Calculated properties

crystal  space group  system  method  electrons' deformation potential [eV]
thallium indium diselenide  R3m  temperature: 300, bands: hse06, carriers: electrons, doping: 19  strained cells' levels (r2SCAN, without spin-orbit coupling)  0.9
W3Te4Se2  C2/c  temperature: 900, bands: hse06, carriers: electrons, doping: 19  strained cells' levels (r2SCAN, without spin-orbit coupling)  1.8
SnGeTe2  R3m  -  strained cells' levels (r2SCAN, without spin-orbit coupling)  2.0
Li6BaBi2Te  R3m  temperature: 600, bands: hse06, carriers: electrons, doping: 19  strained cells' levels (r2SCAN, without spin-orbit coupling)  1.9
CsInTe2  I-42d  temperature: 300, bands: hse06, carriers: electrons, doping: 19  strained cells' levels (r2SCAN, without spin-orbit coupling)  2.6
Sb2TeSe2  Pnma  temperature: 600, bands: hse06, carriers: electrons, doping: 19  strained cells' levels (r2SCAN, without spin-orbit coupling)  2.5
Cu6HgTi2Se8  P-4m2  temperature: 300, bands: hse06, carriers: electrons, doping: 19  strained cells' levels (r2SCAN, without spin-orbit coupling)  3.1
AgCu2TaTe4  P-42m  temperature: 600, bands: hse06, carriers: electrons, doping: 19  strained cells' levels (r2SCAN, without spin-orbit coupling)  1.9
TlScSe2  R-3m  temperature: 300, bands: hse06, carriers: electrons, doping: 19  strained cells' levels (r2SCAN, without spin-orbit coupling)  1.6
Se2S  P21/c  temperature: 900, bands: hse06, carriers: electrons, doping: 19  strained cells' levels (r2SCAN, without spin-orbit coupling)  2.3
Ga4As3P  P-43m  -  strained cells' levels (r2SCAN, without spin-orbit coupling)  8.9
2H-barium nickelate  -  temperature: 900, bands: hse06, carriers: electrons, doping: 19  strained cells' levels (r2SCAN, without spin-orbit coupling)  1.5